LaZr4Zn5 (space group P4/mmm, No. 123) by DFT-r2SCAN -> main component Vzz of the EFG tensor at La -18.9 ×10²¹ V/m², La quadrupolar asymmetry parameter ηQ 0.00, abs(CQ) for La 94.3 MHz, highest La NQR frequency 20.2 MHz
SrAu10Bi (space group Pmmm, No. 47) by DFT-r2SCAN -> main component Vzz of the EFG tensor at Sr 4.88 ×10²¹ V/m², Sr quadrupolar asymmetry parameter ηQ 0.09, abs(CQ) for Sr 36.0 MHz, highest Sr NQR frequency 5.99 MHz, main component Vzz of the EFG tensor at Bi -22.6 ×10²¹ V/m², Bi quadrupolar asymmetry parameter ηQ 0.01
ScCu2AgGa2 (space group P-3m1, No. 164) by DFT-r2SCAN -> main component Vzz of the EFG tensor at Sc -1.83 ×10²¹ V/m², Sc quadrupolar asymmetry parameter ηQ 0.00, abs(CQ) for Sc 9.75 MHz, highest Sc NQR frequency 2.09 MHz, main component Vzz of the EFG tensor at Cu 2.67 ×10²¹ V/m², Cu quadrupolar asymmetry parameter ηQ 0.00
V2TeSe3 (space group Pm, No. 6) by r2SCAN+rVV10 -> main component Vzz of the EFG tensor at Te 34.2 ×10²¹ V/m², Te quadrupolar asymmetry parameter ηQ 0.18
Ba2Au3Sn4Ge (space group P-4m2) by DFT-r2SCAN -> main component Vzz of the EFG tensor at Ba -3.61 ×10²¹ V/m², Ba quadrupolar asymmetry parameter ηQ 0.54, abs(CQ) for Ba 20.6 MHz, highest Ba NQR frequency 10.8 MHz, main component Vzz of the EFG tensor at Ge -10.6 ×10²¹ V/m², Ge quadrupolar asymmetry parameter ηQ 0.00
Tl2Sc2SnSe6 (space group C2/m, No. 12) by r2SCAN+rVV10 -> main component Vzz of the EFG tensor at Tl -8.84 ×10²¹ V/m², Tl quadrupolar asymmetry parameter ηQ 0.11, main component Vzz of the EFG tensor at Sc -0.33 ×10²¹ V/m², Sc quadrupolar asymmetry parameter ηQ 0.05, abs(CQ) for Sc 1.76 MHz, highest Sc NQR frequency 0.376 MHz
CsBaInF6 (space group Imma, No. 74) by DFT-r2SCAN -> main component Vzz of the EFG tensor at Cs 5.98 ×10²¹ V/m², Cs quadrupolar asymmetry parameter ηQ 0.32, abs(CQ) for Cs 0.496 MHz, highest Cs NQR frequency 0.105 MHz, main component Vzz of the EFG tensor at Ba 12.1 ×10²¹ V/m², Ba quadrupolar asymmetry parameter ηQ 0.73
Ti2WSi2 (space group P4/mbm, No. 127) by DFT-r2SCAN -> main component Vzz of the EFG tensor at Si -1.80 ×10²¹ V/m², Si quadrupolar asymmetry parameter ηQ 0.67
Ca2Cu2Sn3 (space group C2/m) by DFT-r2SCAN -> main component Vzz of the EFG tensor at Ca 1.14 ×10²¹ V/m², Ca quadrupolar asymmetry parameter ηQ 0.56, abs(CQ) for Ca 1.13 MHz, highest Ca NQR frequency 0.234 MHz, main component Vzz of the EFG tensor at Cu 1.09 ×10²¹ V/m², Cu quadrupolar asymmetry parameter ηQ 0.12
Hf4AuGeN2 (space group P-6m2, No. 187) by DFT-r2SCAN -> main component Vzz of the EFG tensor at Ge -17.3 ×10²¹ V/m², Ge quadrupolar asymmetry parameter ηQ 0.00, abs(CQ) for Ge 82.0 MHz, highest Ge NQR frequency 13.7 MHz, main component Vzz of the EFG tensor at N -0.50 ×10²¹ V/m², N quadrupolar asymmetry parameter ηQ 0.00
BaMo2O3(PO4)(P2O7) (space group Cc) by r2SCAN+U -> main component Vzz of the EFG tensor at Ba -8.19 ×10²¹ V/m², Ba quadrupolar asymmetry parameter ηQ 0.41, abs(CQ) for Ba 46.8 MHz, highest Ba NQR frequency 24.0 MHz
Hf4ZnAlC2 (space group P-6m2) by DFT-r2SCAN -> main component Vzz of the EFG tensor at Zn -13.0 ×10²¹ V/m², Zn quadrupolar asymmetry parameter ηQ 0.00, abs(CQ) for Zn 38.4 MHz, highest Zn NQR frequency 11.5 MHz, main component Vzz of the EFG tensor at Al -5.10 ×10²¹ V/m², Al quadrupolar asymmetry parameter ηQ 0.00
Y3Ag2Al3 (space group Cmcm, No. 63) by DFT-r2SCAN -> main component Vzz of the EFG tensor at Ag 5.88 ×10²¹ V/m², Ag quadrupolar asymmetry parameter ηQ 0.10
Ta3PdAu (space group I4mm) by DFT-r2SCAN -> main component Vzz of the EFG tensor at Pd -6.34 ×10²¹ V/m², Pd quadrupolar asymmetry parameter ηQ 0.00, abs(CQ) for Pd 101 MHz, highest Pd NQR frequency 30.3 MHz
C14H26Cl4Hg2N2O4P2S2 (space group P-1, No. 2) by r2SCAN+rVV10 -> main component Vzz of the EFG tensor at N -8.39 ×10²¹ V/m², N quadrupolar asymmetry parameter ηQ 0.32, abs(CQ) for N 4.15 MHz, highest N NQR frequency 3.44 MHz, main component Vzz of the EFG tensor at P -2.16 ×10²¹ V/m², P quadrupolar asymmetry parameter ηQ 0.38
ErMnGe (space group Pnma) by DFT-r2SCAN -> main component Vzz of the EFG tensor at Mn 1.85 ×10²¹ V/m², Mn quadrupolar asymmetry parameter ηQ 0.48, abs(CQ) for Mn 14.7 MHz, highest Mn NQR frequency 4.24 MHz, main component Vzz of the EFG tensor at Ge 4.87 ×10²¹ V/m², Ge quadrupolar asymmetry parameter ηQ 0.27
Cd3Sc2Ge3O12 garnet by DFT-r2SCAN -> main component Vzz of the EFG tensor at Cd -6.20 ×10²¹ V/m², Cd quadrupolar asymmetry parameter ηQ 0.09, main component Vzz of the EFG tensor at Sc 0.59 ×10²¹ V/m², Sc quadrupolar asymmetry parameter ηQ 0.00, abs(CQ) for Sc 3.14 MHz, highest Sc NQR frequency 0.673 MHz
CoPd2O6 (space group P-31m, No. 162) by r2SCAN+U+rVV10 -> main component Vzz of the EFG tensor at Co 12.2 ×10²¹ V/m², Co quadrupolar asymmetry parameter ηQ 0.01, abs(CQ) for Co 124 MHz, highest Co NQR frequency 26.6 MHz, main component Vzz of the EFG tensor at O -4.92 ×10²¹ V/m², O quadrupolar asymmetry parameter ηQ 0.08
Y2SnSe4 (space group Cmcm, No. 63) by r2SCAN+rVV10 -> main component Vzz of the EFG tensor at Y -1.69 ×10²¹ V/m², Y quadrupolar asymmetry parameter ηQ 0.61, main component Vzz of the EFG tensor at Sn 18.7 ×10²¹ V/m², Sn quadrupolar asymmetry parameter ηQ 0.10
GaGeSb (space group R-3m, No. 166) by r2SCAN+rVV10 -> main component Vzz of the EFG tensor at Ga -5.00 ×10²¹ V/m², Ga quadrupolar asymmetry parameter ηQ 0.00, abs(CQ) for Ga 20.7 MHz, highest Ga NQR frequency 10.3 MHz, main component Vzz of the EFG tensor at Ge 0.39 ×10²¹ V/m², Ge quadrupolar asymmetry parameter ηQ 0.00
Hf6MnCo5 (space group Cmmm, No. 65) by DFT-r2SCAN -> main component Vzz of the EFG tensor at Mn 0.53 ×10²¹ V/m², Mn quadrupolar asymmetry parameter ηQ 0.55, abs(CQ) for Mn 4.26 MHz, highest Mn NQR frequency 1.21 MHz
Cs2RbKI4 (space group P2/m, No. 10) by r2SCAN+rVV10 -> main component Vzz of the EFG tensor at Rb 0.95 ×10²¹ V/m², Rb quadrupolar asymmetry parameter ηQ 0.38, abs(CQ) for Rb 3.06 MHz, highest Rb NQR frequency 1.57 MHz, main component Vzz of the EFG tensor at K 0.28 ×10²¹ V/m², K quadrupolar asymmetry parameter ηQ 0.31
Ag3MnSc3S8 (space group R-3m) by DFT-r2SCAN -> main component Vzz of the EFG tensor at Sc 1.41 ×10²¹ V/m², Sc quadrupolar asymmetry parameter ηQ 0.26, abs(CQ) for Sc 7.52 MHz, highest Sc NQR frequency 1.60 MHz
Rb3Be2F8 (space group R-3m) by DFT-r2SCAN -> main component Vzz of the EFG tensor at Be 0.05 ×10²¹ V/m², Be quadrupolar asymmetry parameter ηQ 0.00, abs(CQ) for Be 0.065 MHz, highest Be NQR frequency 0.032 MHz